First-principles data

MoOF2 (Immm)
functional: r²SCAN+U+rVV10
electron occupation of the 4d subshell per molybdenum atom: 3.6
normalized first moment of the occupied Mo 4d projected density of states about EF: -4.87 eV
electron occupation of the 2p subshell per oxygen atom: 4.8
normalized first moment of the occupied O 2p projected density of states about EF: -4.62 eV
electron occupation of the 2p subshell per fluorine atom: 5.6
normalized first moment of the occupied F 2p projected density of states about EF: -6.42 eV

Bi2VO5 (Ama2)
functional: r²SCAN+U
electron occupation of the 2p subshell per oxygen atom: 4.9
VBM-referenced center of mass of the occupied O 2p partial DOS: -4.10 eV